With SCAN, we obtain for CdPb3Se4 [Pm-3m, #221] (remark: doubtful: it includes the strain energy of another functional's geometry) an alloy formation enthalpy from the Fm-3m parent compounds PbSe and CdSe of 40.85 meV per atom.